Computed values

With hybrid DFT (HSE06), we obtain for a Ga atom (bonded to 3 O at 1.80 to 1.94 Å and 1 N at 1.85 Å; bonded to the added N; 0.7 Å into the amorphous InGaZnO4 from the interface) at an O vacancy with 2 N in place of 2 O beside it (charge +2; 0.8 Å into the amorphous InGaZnO4 from the interface) in a stack of a-Al<sub>2</sub>O<sub>3</sub> on a-InGaZnO<sub>4</sub> (remark: one small model of the interface; includes a wider rearrangement of the stack) a q<sub>IAO</sub>(Ga) in the ground state of 1.11 e.